4H-silicon carbide, vanadium dopant on a Si site complexed with H at an interstitial site, Si(k) site, total magnetization 1 μ_B (q = +1) and 2 μ_B (q = 0)
functional: DD-r2SCAN
remark: such values missed their lab check
spectral width of the emission at T = 0 K (e⁻ capture, initial q = +1): 0.35 eV
emission FWHM at 0 K for hole capture in charge state 0: 0.33 eV

β-Ga2O3 in C2/m, Ca on Ga's site, on the Ga site with 6 O neighbours at a mean 2.00 Å, net spin 2 μB at charge +1 and 1 μB at charge 0, in a metastable form at charge 0
functional: DD-r2SCAN
remark: such values missed their lab check
spectral width of the emission at T = 0 K (e⁻ capture, initial q = +1): 0.57 eV

bixbyite In2O3 in Ia-3, Zn on In's site next to a vacancy of In, on the In site with 6 O neighbours at a mean 2.18 Å and the In site with 6 O neighbours at a mean 2.19 Å, net spin 4 μB at charge +2 and 3 μB at charge +1
functional: HISS
remark: the same atoms are lower as another defect; the spin is unsure; such values missed their lab check
spectral width of the emission at T = 0 K (e⁻ capture, initial q = +2): 0.50 eV

monoclinic hafnium oxide in #14, Si dopant on a Hf site complexed with a Si dopant on a Hf site, total spin moment of 1 μB in the -1 charge state and 0 μB in the -2 charge state
functional: HISS
remark: one charge is never the lowest (negative U); the host also self-traps holes; such values missed their lab check
emission FWHM at 0 K for hole capture in charge state -2: 0.63 eV

wurtzite ZnO in P63mc, In on Zn's site next to interstitial H, net spin 1 μB at charge +1 and 0 μB at charge 0, in a metastable form at charge 0
functional: HISS
remark: one charge is never the lowest (negative U); the pair isn't bound at some charges; such values missed their lab check
emission FWHM at 0 K for hole capture in charge state 0: 0.44 eV

hexagonal lanthanum oxide, Ti dopant on a La site, total spin moment of 0 μB in the -1 charge state and 1 μB in the -2 charge state
functional: hybrid DFT (HSE06)
remark: the spin is unsure; a lower electronic state was found; the host also self-traps holes; such values missed their lab check
emission FWHM at 0 K for hole capture in charge state -2: 0.45 eV

rock salt magnesium oxide, Re dopant on a Mg site, total spin moment of 1 μB in the 0 charge state and 0 μB in the -1 charge state
functional: DD-r2SCAN
remark: such values missed their lab check
emission FWHM at 0 K for hole capture in charge state -1: 0.71 eV

β-Si3N4 in P63/m, Al on Si's site next to a vacancy of N, on the N site with 3 Si neighbours at a mean 1.74 Å, net spin 1 μB at charge -1 and 0 μB at charge -2
functional: HISS
remark: the pair isn't bound at some charges; such values missed their lab check
spectral width of the emission at T = 0 K (e⁻ capture, initial q = -1): 0.60 eV
emission FWHM at 0 K for hole capture in charge state -2: 0.60 eV

wurtzite aluminum nitride, Sb dopant on a N site, total spin moment of 0 μB in the +6 charge state and 1 μB in the +5 charge state
functional: DD-r2SCAN
remark: one charge is never the lowest (negative U); an unsure charge correction; such values missed their lab check
spectral width of the emission at T = 0 K (e⁻ capture, initial q = +6): 0.54 eV

ordered Hf0.5Zr0.5O2 in #7, Rh dopant on a Hf site, total spin moment of 1 μB in the 0 charge state and 0 μB in the -1 charge state
functional: DD-r2SCAN
remark: such values missed their lab check
spectral width of the emission at T = 0 K (e⁻ capture, initial q = 0): 0.54 eV

cassiterite (tin dioxide), Ir dopant on a Sn site, total spin moment of 2 μB in the +1 charge state and 1 μB in the 0 charge state
functional: DD-r2SCAN
remark: such values missed their lab check
spectral width of the emission at T = 0 K (e⁻ capture, initial q = +1): 0.50 eV
emission FWHM at 0 K for hole capture in charge state 0: 0.50 eV

InGaZnO4 (IGZO) in #10, N dopant on an O site complexed with a Zn-on-Ga antisite defect, ordered cations, at the O site with nearest neighbours 2 Ga + 2 Zn (d_avg = 2.03 Å), spin moment 1 μB in the -1 charge state and 0 μB in the -2 charge state
functional: DFT (r2SCAN)
remark: the pair isn't bound at some charges; such values missed their lab check
emission FWHM at 0 K for hole capture in charge state -2: 0.37 eV